compound; case; method; remark; result
hydrogen-terminated silicon (111) with one hydrogen atom on every surface atom; "band of the antisymmetric Hf-N stretch of N bonded to two C and Hf (mixed with the rock of CH3 bonded to C; skeletal bend at N bonded to two C and Hf; one mode per cell) at the reacting site after the step Si-H* + Hf(NEtMe)4 → Si-Hf(NEtMe)3* + HNEtMe, supercell cross-section 1.2 nm²"; DFT-PBEsol; "not checked against measurements; the product may have lower forms; rough, from few k-points"; in-plane IR intensity per cell (x + y) 21 km/mol
(101)-oriented alpha-cristobalite SiO2 with 4.9 Q3 Si-OH surface sites per nm²; "band of the bend of OH bonded to Si (the lower in wavenumber of 2 such; 2 modes per cell) at the reacting site after the step O-HfCl3* + N2H4 → O-HfCl2(NHNH2)* + HCl (earlier: HfCl4 binds at O-H and loses Cl as HCl), supercell cross-section 1.6 nm²"; rev-vdW-DF2; "not checked against measurements; the product may have lower forms; less sure, as it couples to atoms that were held"; infrared band strength per cell for out-of-plane polarisation 54 km/mol